{"formula": "C14H19NO5S", "sg": "P21", "xc": "r2SCAN+rVV10", "shortest H–N bond length [Å]": 1.02, "shortest C–H bond length [Å]": 1.08, "shortest C–O bond length [Å]": 1.21, "shortest C–C distance [Å]": 1.39, "shortest O–S bond length [Å]": 1.43, "shortest C–N bond length [Å]": 1.47}
{"formula": "Sc6SiTe3Se2", "sg": "C2/m", "xc": "DFT (r2SCAN)", "shortest Sc–Si bond length [Å]": 2.61, "shortest Sc–Se bond length [Å]": 2.76, "shortest Sc–Te bond length [Å]": 2.95}
{"formula": "As2NiY6", "sg": "P-62m", "xc": "DFT (r2SCAN)", "shortest Y–Ni bond length [Å]": 2.81, "shortest Y–As bond length [Å]": 3.08}
{"formula": "GaIn3Nb12", "sg": "Pmmm", "xc": "DFT (r2SCAN)", "shortest Nb–Nb distance [Å]": 2.49, "shortest Nb–Ga bond length [Å]": 2.85, "shortest Nb–In bond length [Å]": 2.94}
{"formula": "Ca2RhRu3Si4", "sg": "P-4m2", "xc": "DFT (r2SCAN)", "shortest Ru–Si bond length [Å]": 2.36, "shortest Rh–Si bond length [Å]": 2.37, "shortest Ca–Ru bond length [Å]": 3.18}
{"formula": "Bi2Ga3In2", "sg": "C2/m", "xc": "r2SCAN+rVV10", "shortest Ga–Ga distance [Å]": 2.62, "shortest In–Ga bond length [Å]": 2.94, "shortest Ga–Bi bond length [Å]": 3.04}
{"formula": "AuBa6P2", "sg": "C2/m", "xc": "r2SCAN+rVV10", "shortest Ba–P bond length [Å]": 3.14, "shortest Ba–Au bond length [Å]": 3.26}
{"formula": "Pt8SiTi2", "sg": "Immm", "xc": "DFT (r2SCAN)", "shortest Pt–Si bond length [Å]": 2.33, "shortest Ti–Pt bond length [Å]": 2.70, "shortest Pt–Pt distance [Å]": 2.71}
{"formula": "Au3SiY4", "sg": "Pmm2", "xc": "DFT (r2SCAN)", "shortest Au–Si bond length [Å]": 2.79, "shortest Au–Au distance [Å]": 2.95, "shortest Y–Au bond length [Å]": 2.99, "shortest Y–Si bond length [Å]": 3.00}
{"formula": "Ca2MgPd5Ga2", "sg": "P4/mbm", "xc": "DFT (r2SCAN)", "shortest Pd–Ga bond length [Å]": 2.53, "shortest Ca–Ga bond length [Å]": 2.82, "shortest Mg–Pd bond length [Å]": 2.84}
{"formula": "Mn2P4Sr", "sg": "I4/mmm", "xc": "DFT (r2SCAN)", "shortest Mn–P bond length [Å]": 2.24, "shortest Sr–P bond length [Å]": 3.17}
{"formula": "YNiAl2", "sg": "Pnma", "xc": "DFT (r2SCAN)", "shortest Ni–Al bond length [Å]": 2.42, "shortest Y–Ni bond length [Å]": 2.84}
{"formula": "MnNa2RbS4", "sg": "I-42m", "xc": "r2SCAN+rVV10", "shortest Mn–S bond length [Å]": 2.11, "shortest Na–S bond length [Å]": 2.74, "shortest Rb–S bond length [Å]": 3.43}
{"formula": "BaCaPtSr2", "sg": "P4/mmm", "xc": "DFT (r2SCAN)", "shortest Sr–Pt bond length [Å]": 3.02, "shortest Ba–Pt bond length [Å]": 3.10, "shortest Ba–Ca bond length [Å]": 4.27}
{"formula": "KSbO3-type Bi3Ir3O11", "xc": "DFT (r2SCAN)", "shortest Ir–O bond length [Å]": 1.97, "shortest Bi–O bond length [Å]": 2.24}
{"formula": "AuBaSe3Y", "sg": "P21/m", "xc": "r2SCAN+rVV10", "shortest Au–Se bond length [Å]": 2.64, "shortest Y–Se bond length [Å]": 2.84, "shortest Ba–Se bond length [Å]": 3.25}